Computed values

Crystal  Case  Method  Maximum bond angle θ(Cl-Hf-O) [degrees]
gaseous HfCl3(OSiH3)⁻  doublet, anion of: trichloro(siloxo)hafnium  ωB97X-D3(BJ)  145
gaseous HfCl3(OSiMe3)⁻  doublet, anion of: trichloro(trimethylsiloxo)hafnium  ωB97X-D3(BJ)  143